First-principles data

formula & case & functional & Hirshfeld charge on each SiH3 group [e] & Hirshfeld partial charge on the CH2 unit [e] \\
\hline
gaseous CH2(SiH3)2 & name: 1,3-disilapropane & ωB97X-D3(BJ) & 0.09 & -0.17 \\